{"formula": "tetragonal gold indium tin selenide Au8In7SnSe16", "sg": "P-4, #81", "xc": "HSEsol", "volume [A^3/atom]": 28.2}
{"formula": "PbO2", "sg": "P21/c", "xc": "r2SCAN meta-GGA", "rigidity modulus [GPa]": 48, "tensile modulus [GPa]": 127}
{"formula": "trigonal PbMgTeO6", "sg": "P-31c, #163", "xc": "r2SCAN meta-GGA", "magnetization M [μB per atom]": 0.00}
{"formula": "Al2GeSiTe2", "sg": "P-3m1", "xc": "r2SCAN+D4", "rigidity modulus [GPa]": 19, "tensile modulus [GPa]": 47}
{"formula": "LaCu2In", "sg": "Fm-3m", "case": "face: (1 0 0)", "xc": "r2SCAN, with faces that a learned potential relaxed and DFT didn't", "formation energy of a 5 nm nanoparticle from MLIP-relaxed slabs (no DFT relaxation) [eV/atom]": -0.094}
{"formula": "monoclinic palladium hafnium oxide PdHf15O32(11-1) slab", "sg": "C2, #5", "xc": "r2SCAN meta-GGA", "remark": "may be polar", "surface formation energy [J m⁻²]": 1.50}
{"formula": "Pd3BiSbTe2", "sg": "P3m1", "xc": "r2SCAN+rVV10", "calculated electronic band gap [eV]": 0.00}
{"formula": "tetragonal Li5InAs2Te", "sg": "I-4m2, #119", "xc": "HSE06 hybrid DFT", "calculated electronic band gap [eV]": 1.64}
{"formula": "Ca2NF", "sg": "I41/amd", "case": "(101) surface, atoms: as cut", "xc": "DD-RSH-CAM, as a correction to r2SCAN", "ionisation energy (DD-RSH-CAM) [eV]": 3.26, "EA (DD-RSH-CAM) [eV]": -0.33}
{"formula": "NaMg4Nb4WRu2", "sg": "P4/mmm", "xc": "r2SCAN meta-GGA", "formation enthalpy [eV/atom]": -0.12}
{"formula": "Ba2HfTaO6", "sg": "Fm-3m", "case": "(111) surface", "xc": "r2SCAN meta-GGA", "vacuum work function [eV]": 3.31}
{"formula": "rhombohedral Y2NS(10-14) slab", "sg": "R-3m, #166", "xc": "r2SCAN meta-GGA", "vacuum work function [eV]": 2.03}
{"formula": "rock-salt NaF", "sg": "Fm-3m", "experiment": "band gap = 11.6 eV (NaCl structure)", "xc": "HSE06 hybrid DFT", "calculated lowest direct bandgap [eV]": 8.64}
{"formula": "trigonal NaLiHfZr3N6(2-1-14) slab", "sg": "P3_112, #151", "xc": "r2SCAN meta-GGA", "ionization energy [eV]": 4.09}
{"formula": "orthorhombic Ni-Pd-Zn compound NiPd5Zn2", "sg": "Pmmm, #47", "xc": "r2SCAN meta-GGA", "remark": "the magnetic order is undecided", "highest magnetic moment on any atom [Bohr magnetons]": 0.96, "J_s [T]": 0.13, "abs(P(E_F)) [%]": 43, "lowest energy among non-FM spin configurations, referenced to FM [meV per magnetic atom]": 3}
{"formula": "orthorhombic yttrium molybdenum nitride Y2MoN4", "sg": "Pnma, #62", "xc": "the study of doping limits (r2SCAN, against HSE06's band edges)", "Fermi-level limit for hole doping, measured upward from the top of the valence band [eV]": 0.74, "n-type Fermi-level pinning position below the conduction band edge [eV]": -0.13, "lesser of the p-type doping limit above E_V and the n-type doping limit below E_C [eV]": -0.13}
{"formula": "Ruddlesden-Popper strontium orthotitanate", "sg": "I4/mmm, #139", "xc": "HSE06 hybrid DFT", "magnetization M [μB per atom]": 0.00}
{"formula": "AgInSi2O6", "sg": "C2/c", "case": "(100) surface", "xc": "r2SCAN meta-GGA", "surface formation energy [J m⁻²]": 1.10}
{"formula": "YPaAs2", "sg": "I41/amd", "xc": "r2SCAN meta-GGA", "remark": "the magnetic order is undecided", "magnetization M [μB per atom]": 0.23}
{"formula": "NiIrWO6", "sg": "Cmm2", "xc": "r2SCAN meta-GGA", "magnetization M [μB per atom]": 0.00}
{"formula": "trigonal NaLa4InGe2Te3", "sg": "P3m1, #156", "xc": "r2SCAN meta-GGA", "formation enthalpy [eV/atom]": -1.23}
{"formula": "cubic uranium hafnium carbide UHf3C4(100) slab", "sg": "Pm-3m, #221", "xc": "RPBE", "RPBE adsorption energy of N [eV]": -0.58}
{"formula": "monoclinic Ag16Cd7Mn2Sn7Te24S6I2", "sg": "Cm, #8", "xc": "r2SCAN+rVV10", "formation enthalpy [eV/atom]": -0.27}
{"formula": "monoclinic Cu3O2(O2)", "sg": "C2/c, #15", "case": "(100) face", "xc": "r2SCAN+U+rVV10", "ionization energy [eV]": 8.50}